- Ag1 Er1 O8 W2 in C2/m, #12: HSE06 (remark: 4f levels left out) theoretical band gap 4.50 eV
- Rh2 Te1 Y5 in I4/mcm, #140: r²SCAN theoretical band gap 0.00 eV